ThGeO4 (space group I4_1/a) by HSE => formation energy -2.88 eV/atom